1. amorphous HfO2 with 6.7 OH per nm², reaction Hf(NMe2)4 → HfC8H24N4(H)* (in which the surface's O-H bond parts, with what it took from the surface in brackets; Hf(NMe2)4 = tetrakis(dimethylamido)hafnium) at a full inhibitor layer of butylamine (bound by BuNH2 + OH* → C4H10N* + H2O; 4.2 per nm²), 1.19 nm² cell, gas at 10 Pa: transition-state theory on r²SCAN+rVV10 (remark: not checked against measurements; a product has no bond to the surface, and might desorb; an unconfirmed saddle; one patch of a glass that a learned potential made; the product can fall back, so it assumes a further step that takes 1 s; with estimated vibrations) log10 of the net rate per site in s⁻¹, ignoring competing reactions (150 °C) -24.8, log10 of the net rate per site in s⁻¹, ignoring competing reactions (250 °C) -24.0, log10 of the net rate per site in s⁻¹, ignoring competing reactions (350 °C) -23.5
2. amorphous SiO2 with 4.1 OH per nm², reaction O-H* + MoCl5 → O-MoCl4* + HCl at a full inhibitor layer of methanesulfonic acid (bound by MeSO3H + OH* → CH3SO3* + H2O; 3.4 per nm²), 1.45 nm² cell, gas at 10 Pa: transition-state theory on rev-vdW-DF2//r²SCAN+rVV10 (remark: not checked against measurements; a higher saddle may lie on the way; one patch of a glass that a learned potential made; the slab has a lower form; with estimated vibrations) log10 of the net rate per site in s⁻¹, ignoring competing reactions (250 °C) -20.8, log10 of the net rate per site in s⁻¹, ignoring competing reactions (400 °C) -16.3, log10 of the net rate per site in s⁻¹, ignoring competing reactions (550 °C) -13.4
3. clean (110) surface of molybdenum, reaction Mo(CO)6 → Mo(CO)6* (between the inhibitors) at a full inhibitor layer of butylamine (bound by BuNH2 → C4H10N* + ½ H2; 5.9 per nm²), less one molecule per cell,, 1.54 nm² supercell, gas pressure 10 Pa: transition-state theory on optB88-vdW//r²SCAN+rVV10 (remark: not checked against measurements; from a constrained structure, not a true saddle; its electronic state is in doubt; the top may be a constrained point on the way into the layer; with estimated vibrations) log10 of the net rate per site in s⁻¹, ignoring competing reactions (150 °C) -15.7, log10 of the net rate per site in s⁻¹, ignoring competing reactions (250 °C) -13.3, log10 of the net rate per site in s⁻¹, ignoring competing reactions (350 °C) -11.6
4. clean (110) surface of tungsten, reaction Mo(NMe2)4 → Mo(NMe2)3* + NMe2* (Mo(NMe2)4 = tetrakis(dimethylamido)molybdenum) at a full inhibitor layer of acetylacetone (enol) (bound by Hacac → C5H7O2* + ½ H2; 2.7 per nm²), less one molecule per cell,, 1.48 nm² supercell, gas pressure 10 Pa: transition-state theory on r²SCAN+rVV10 (remark: not checked against measurements; from a constrained structure, not a true saddle; the product can fall back, so it assumes a further step that takes 1 s; the top may be a constrained point on the way into the layer; with estimated vibrations) log10 of the net rate per site in s⁻¹, ignoring competing reactions (150 °C) -13.3, log10 of the net rate per site in s⁻¹, ignoring competing reactions (250 °C) -14.2, log10 of the net rate per site in s⁻¹, ignoring competing reactions (350 °C) -14.8
5. bare TiN(100) surface, reaction Mo(NtBu)2(NMe2)2 → Mo(NtBu)2(NMe2)* + NMe2* (Mo(NtBu)2(NMe2)2 = bis(tert-butylimido)bis(dimethylamido)molybdenum) at a full inhibitor layer of trimethoxy(propyl)silane (bound by Si(nPr)(OMe)3 → SiC5H13O2* + CH3O*; 1.7 per nm²), 1.78 nm² supercell, gas pressure 10 Pa: transition-state theory on rev-vdW-DF2//r²SCAN+rVV10 (remark: not checked against measurements; a product has no bond to the surface, and might desorb; its electronic state is in doubt; the product can fall back, so it assumes a further step that takes 1 s; with estimated vibrations) log10 of the net rate per site in s⁻¹, ignoring competing reactions (150 °C) -28.3, log10 of the net rate per site in s⁻¹, ignoring competing reactions (250 °C) -24.5, log10 of the net rate per site in s⁻¹, ignoring competing reactions (350 °C) -23.1
6. a-Si3N4 with an areal density of 4.3 per nm² for NH2 and 4.3 per nm² for NH, reaction N-H* + Mo(NtBu)2(NMe2)2 → N-Mo(NtBu)2(NMe2)* + HNMe2 (Mo(NtBu)2(NMe2)2 = bis(tert-butylimido)bis(dimethylamido)molybdenum) at a full inhibitor layer of acetic acid (bound by AcOH + NH2* → C2H3O2* + NH3; 4.3 per nm²), less one molecule per cell,, 1.16 nm² supercell, gas pressure 10 Pa: transition-state theory on HSE06-D3(BJ)//r²SCAN+rVV10 (remark: not checked against measurements; an unconfirmed saddle; its edge-sharing tetrahedra may be unusually reactive; one patch of a glass that a learned potential made; the separated products may be too high; the slab has a lower form; with estimated vibrations) log10 of the net rate per site in s⁻¹, ignoring competing reactions (150 °C) -15.9, log10 of the net rate per site in s⁻¹, ignoring competing reactions (250 °C) -14.1, log10 of the net rate per site in s⁻¹, ignoring competing reactions (350 °C) -12.9
7. clean (0001) surface of ruthenium, reaction HfCp2Cl2 → Hf(C5H5)2Cl* + Cl* (HfCp2Cl2 = dichlorobis(cyclopentadienyl)hafnium) at a full inhibitor layer of (dimethylamino)trimethylsilane (bound by SiMe3(NMe2) → SiC5H14N* + ½ H2; 1.9 per nm²), less one molecule per cell,, 1.57 nm² supercell, gas pressure 10 Pa: transition-state theory on rev-vdW-DF2//r²SCAN+rVV10 (remark: not checked against measurements; from a constrained structure, not a true saddle; the product can fall back, so it assumes a further step that takes 1 s; with estimated vibrations) log10 of the net rate per site in s⁻¹, ignoring competing reactions (150 °C) 0.0, log10 of the net rate per site in s⁻¹, ignoring competing reactions (250 °C) -0.6, log10 of the net rate per site in s⁻¹, ignoring competing reactions (350 °C) -2.7
8. a-TiO2 with an OH site density of 4.1 sites/nm², reaction O-H* + Mo(cht)(CO)3 → O-Mo(CO)3(cht·H)* (Mo(cht)(CO)3 = tricarbonyl(cycloheptatriene)molybdenum), 1.46 nm² supercell, gas pressure 10 Pa: transition-state theory on ωB97M-V//r²SCAN+rVV10 (remark: r2SCAN+rVV10 missed its lab check on sticking probabilities; one patch of a glass that a learned potential made; the product can fall back, so it assumes a further step that takes 1 s) log10 of the net rate per site in s⁻¹, ignoring competing reactions (150 °C) -4.3, log10 of the net rate per site in s⁻¹, ignoring competing reactions (250 °C) -6.4, log10 of the net rate per site in s⁻¹, ignoring competing reactions (350 °C) -7.8, log10 of the net rate per site in s⁻¹, ignoring competing reactions (450 °C) -8.8